Calculated properties

DFT-r2SCAN gives a substitutional B dopant paired with a substitutional Pt dopant (B(Si)–Pt(Si)) in diamond cubic Si [#227] (charge -1, Cs symmetry, local vibrational mode: the highest of 3, mainly a stretch of Si-B) a harmonic vibrational frequency shift on substituting ¹⁰B for the defect's ¹¹B of 27.8 cm-1 and an isotopic shift Δν in the harmonic approximation (³⁰Si relative to ²⁸Si at a site 2.01 Å from the B of the defect) of -3.4 cm-1.
DFT-r2SCAN predicts that a C interstitial paired with an O interstitial (C(i)–O(i)) in 4H-SiC (4H polytype, charge +1, Cs symmetry, local vibrational mode: the highest of 4, mainly a stretch of C-C) has a harmonic isotope shift ν(¹³C) − ν(¹²C) for substitution of the defect C atom of -39.3 cm-1, a harmonic ¹⁶O → ¹⁸O isotope shift for the defect O atom of -1.5 cm-1 and a ¹²C→¹³C isotope shift of the harmonic frequency for one C atom 1.43 Å from the defect's C of -12.6 cm-1.
DFT-r2SCAN gives a B substitutional on Si paired with a Na interstitial (B(Si)–Na(i)) in quartz (SiO2) [#154] (charge 0, C1 symmetry, local vibrational mode: the 2nd highest of 3, in a phonon gap) (remark: its lab check passed, but had no case like this) a harmonic vibrational frequency shift on substituting ¹⁰B for the defect's ¹¹B of 18.1 cm-1.
DFT-r2SCAN predicts that a H interstitial paired with a N interstitial (H(i)–N(i)) in baddeleyite-type HfO2 (charge 0, C1 symmetry, local vibrational mode: the 3rd highest of 4, a bend or wag of H across its bond to N) has a harmonic ¹⁴N → ¹⁵N isotope shift for the defect N atom of -1.6 cm-1.